With r2SCAN molecular dynamics, we obtain for one impact of a neutral 5 eV F atom on dimerized Si(100) (2×1) with a single Br chemisorbed on every dimer atom (incident along the normal, aimed at a point 0.1 Å from the highest Si atom, on a line that passes 0.77 Å from Br 2.1 Å above the top and 0.10 Å from Si at the top, slab at 0 K) (remark: not checked against measurements; one trajectory, not a mean) a F kinetic energy after reflection of 2.42 eV, a final-to-initial energy ratio of scattered F of 48.4 %, a polar exit angle θ_f of scattered F, measured from the normal of 57 degrees and a total scattering angle of reflected F with respect to the incident beam direction of 123 degrees.